Relaxed structures from a DFT study of the gas-phase ligand exchange Nb(CH3)3Cl2 + AlH3 → NbH(CH3)2Cl2 + AlH2(CH3)

They can include metastable forms and fragments. Learned potentials proposed many of the starting structures.

A free molecule (2 C, 2 Cl, 7 H and 1 Nb atoms, singlet), relaxed in ωB97X-D3(BJ):
12
pbc="F F F"
Nb -0.116 0.302 0.462
C 1.976 0.112 0.102
H 2.355 -0.769 0.65
H 2.421 1.028 0.537
H 2.282 0.02 -0.951
C -1.869 -0.372 -0.547
H -2.639 0.39 -0.317
H -1.785 -0.489 -1.638
H -2.181 -1.341 -0.12
Cl -0.436 -0.087 2.675
Cl -0.212 2.372 -0.512
H 0.204 -1.167 -0.341
